- a single Pb adatom on Os(0001): DFT (PBEsol) (remark: the same calculation in r2SCAN+rVV10 missed its lab check on metal adatoms) adsorption energy from the free atom (negative if bound) -4.564 eV
- hexagonal ZnO (P63mc) with Mo substituting for 6.25% of the Zn atoms (2.6×10²¹ cm⁻³), neutral dopant array, unrelaxed cell (undoped r2SCAN lattice), site symmetry m, SOC off: LAK on r2SCAN geometries (remark: the same calculation in HSE06 missed its lab check; another form is close in energy, and other methods may prefer it) optical effective mass along c (undoped host with as many electrons in rigid bands) 0.567 m_e, optical effective mass perpendicular to c (undoped host with as many electrons in rigid bands) 0.586 m_e
- bare hexagonal La2O3(0001), C atom (in C5H7O2; bonded to O and 2 C; one of 2 alike) of reacted acetylacetone (enol) (split into C5H7O2 (on La) and H (on O)), coverage 0.83 per nm²: r2SCAN on r2SCAN+rVV10 geometries (remark: other products may be lower; a little less sure, as it converged slowly) Bader charge of C (with the core hole, counting its charge) -0.37 e, adsorbate's gain of Bader electrons with the core hole (which overstates the charge transfer) 0.21
- HfZrO4 in P-1, interstitial Ti, an ordered alloy: HSE06 hybrid DFT (remark: a lower state may be missing; a charge may not be stable; the carriers may be the host's own; this method missed its lab check) lowest stable charge -2 e